quartz-type germania, B interstitial defect | r2SCAN | Bader charge of the B atom in charge state +3: 2.44 e | Bader charge of the B atom in charge state -1: 1.79 e